First-principles data

Compound & Symmetry & Functional & Result \\
\hline
monoclinic K$_2$RbSc$_3$Te$_6$ & Cm & PET-MAD-S 1.6+D3(BJ) (machine-learned potential) & atomic volume 32 A^3/atom \\
trigonal Mg$_2$Hg$_2$Se$_3$Te & P3m1 & r2SCAN+rVV10 & m$_h$* (harmonic average over directions) 0.154 m_0 \\